First-principles data

We ran r2SCAN+rVV10 on manganese phosphorus triselenide (MnPSe3) (space group R-3) (at 600 K) and found that its cubic forces at classical thermal displacements percent of harmonic is 24, its four phonon percent of heat carrying phonons scattering is 13 and its tunnelling percent of conductivity is 12.